[DFT-r2SCAN] monoclinic Ge1 O4 Ti1 (P21/c, #14): average Bader volume per Ti atom = 6.8 Å³, average Bader volume per Ge atom = 6.1 Å³, average Bader volume per O atom = 11.6 Å³
[DFT-r2SCAN] orthorhombic Al1 Bi1 Ca1 O4 (Cmcm, #63): average Bader volume per Ca atom = 11.9 Å³, average Bader volume per Bi atom = 19.8 Å³, average Bader volume per Al atom = 3.5 Å³, average Bader volume per O atom = 16.0 Å³
[r2SCAN+rVV10] monoclinic Br4 Cl2 K2 Ru1 (C2/m, #12): average Bader volume per K atom = 21.5 Å³, average Bader volume per Ru atom = 13.4 Å³, average Bader volume per Br atom = 34.5 Å³, average Bader volume per Cl atom = 28.6 Å³
[DFT-r2SCAN] monoclinic C5 Nb6 O1 (C2/m, #12): average Bader volume per Nb atom = 11.1 Å³, average Bader volume per C atom = 11.6 Å³, average Bader volume per O atom = 11.3 Å³
[DFT-r2SCAN] hexagonal Ag2 Mo3 O1 Se6 (P-62m, #189): average Bader volume per Ag atom = 23.3 Å³, average Bader volume per Mo atom = 14.0 Å³, average Bader volume per O atom = 17.5 Å³, average Bader volume per Se atom = 21.4 Å³
[r2SCAN+rVV10] rhombohedral As2 Ba3 S8 (R-3m, #166): average Bader volume per Ba atom = 26.9 Å³, average Bader volume per As atom = 13.7 Å³, average Bader volume per S atom = 29.2 Å³
[r2SCAN+rVV10] monoclinic Ce1 Cl6 Tl2 (P21/c, #14): average Bader volume per Tl atom = 31.2 Å³, average Bader volume per Ce atom = 17.2 Å³, average Bader volume per Cl atom = 31.3 Å³
[r2SCAN+rVV10] orthorhombic Au2 Se4 Si1 Sr1 (I222, #23): average Bader volume per Sr atom = 21.1 Å³, average Bader volume per Au atom = 27.0 Å³, average Bader volume per Si atom = 8.7 Å³, average Bader volume per Se atom = 30.9 Å³
[DFT-r2SCAN] Ba5PN5 (C2/m): average Bader volume per Ba atom = 33.2 Å³, average Bader volume per P atom = 4.0 Å³, average Bader volume per N atom = 18.7 Å³
[r2SCAN+rVV10] hexagonal Ag2 As1 Bi1 Sr2 (P-6m2, #187): average Bader volume per Sr atom = 20.0 Å³, average Bader volume per Ag atom = 25.5 Å³, average Bader volume per Bi atom = 38.2 Å³, average Bader volume per As atom = 33.4 Å³
[DFT-r2SCAN] orthorhombic O5 Si1 Zn2 (Imm2, #44): average Bader volume per Zn atom = 11.1 Å³, average Bader volume per Si atom = 2.8 Å³, average Bader volume per O atom = 15.5 Å³
[DFT-r2SCAN] Ti3Ru2Ag (P4/mmm): average Bader volume per Ti atom = 10.0 Å³, average Bader volume per Ru atom = 20.4 Å³, average Bader volume per Ag atom = 21.5 Å³